wurtzite-stannite Ag₂ZnSnS₄
functional: r2SCAN+rVV10
ρ_calc: 4.85 g/cm^3
ΔE vs. competing phases: 18 meV atom⁻¹
cohesive energy E_c: 3.45 eV atom⁻¹
observed: Ag2ZnSnS4 (pirquitasite, I-4): density = 4.822 g/cm³ (calculated from X-ray cell, X-ray diffraction)

orthorhombic NaCuO₂ (Amm2, no. 38)
functional: r2SCAN+U
ρ_calc: 4.25 g/cm^3
ΔE vs. competing phases: 23 meV atom⁻¹

cubic Ni₃P (I-43d, no. 220), NSP calculation
functional: DFT-r2SCAN
ρ_calc: 7.63 g/cm^3
cohesive energy E_c: 4.64 eV atom⁻¹
electronic DOS g(E_F): 1.081 per eV per atom
observed: Ni3P (I-4): density = 7.66 g/cm³ (X-ray)

PoO2 (P42/mmc)
functional: DFT-r2SCAN
ρ_calc: 8.50 g/cm^3
ΔE vs. competing phases: 422 meV atom⁻¹
cohesive energy E_c: 3.25 eV atom⁻¹
electronic DOS g(E_F): 0.15 per eV per atom
observed: PoO2 (cubic, Fm-3m): density = 8.9 g/cm³ (298 K)

3R-WS₂ (R3m, no. 160)
functional: r2SCAN+D4
ρ_calc: 7.53 g/cm^3
ΔE vs. competing phases: -920 meV atom⁻¹
observed: density = 7.73 g/cm³ (3R)

tetragonal RuIr₂O₆ (P4₂/mnm, no. 136)
functional: DFT-r2SCAN
ρ_calc: 10.16 g/cm^3
ΔE vs. competing phases: -2 meV atom⁻¹
cohesive energy E_c: 5.22 eV atom⁻¹
electronic DOS g(E_F): 0.36 per eV per atom

monoclinic AgCuZn₂Au₂Si₂Te₈ (P2, no. 3)
functional: DFT-r2SCAN
ρ_calc: 6.42 g/cm^3
ΔE vs. competing phases: 38 meV atom⁻¹
cohesive energy E_c: 2.95 eV atom⁻¹

Ti2FeRu (Fm-3m)
functional: revTPSS
ρ_calc: 7.81 g/cm^3
electronic DOS g(E_F): 0.23 per eV per atom

monoclinic Pr₂MgNiO₆ (P2₁/m, no. 11)
functional: DFT-r2SCAN
ρ_calc: 6.72 g/cm^3
ΔE vs. competing phases: 41 meV atom⁻¹

cubic Nd₂Sn₂O₇ (Fd-3m, no. 227)
functional: DFT-r2SCAN
ρ_calc: 7.08 g/cm^3
ΔE vs. competing phases: -123 meV atom⁻¹

tetragonal Sc₄BS₃ (I4/mmm, no. 139)
functional: DFT-r2SCAN
ρ_calc: 3.47 g/cm^3
ΔE vs. competing phases: 49 meV atom⁻¹
electronic DOS g(E_F): 0.23 per eV per atom

orthorhombic Mg₄Sc₂Zr₃N₉ (Immm, no. 71)
functional: DFT-r2SCAN
ρ_calc: 4.79 g/cm^3
ΔE vs. competing phases: 61 meV atom⁻¹
cohesive energy E_c: 5.75 eV atom⁻¹
electronic DOS g(E_F): 0.23 per eV per atom

rhombohedral Sr₈MnGe (R3m, no. 160)
functional: DFT-r2SCAN
ρ_calc: 2.83 g/cm^3
cohesive energy E_c: 2.30 eV atom⁻¹
electronic DOS g(E_F): 0.44 per eV per atom

monoclinic BaSn₃S₄ (Pm, no. 6)
functional: r2SCAN+rVV10
ρ_calc: 4.89 g/cm^3
ΔE vs. competing phases: 43 meV atom⁻¹
cohesive energy E_c: 4.11 eV atom⁻¹

orthorhombic SrTaS₃ (Pnma, no. 62)
functional: DFT-PBEsol
ρ_calc: 6.00 g/cm^3
ΔE vs. competing phases: 93 meV atom⁻¹
electronic DOS g(E_F): 0.64 per eV per atom

orthorhombic Ta₁₀Ga₅GeC₂ (Pmma, no. 51)
functional: DFT-r2SCAN
ρ_calc: 13.80 g/cm^3
ΔE vs. competing phases: 1 meV atom⁻¹
cohesive energy E_c: 6.75 eV atom⁻¹
electronic DOS g(E_F): 0.31 per eV per atom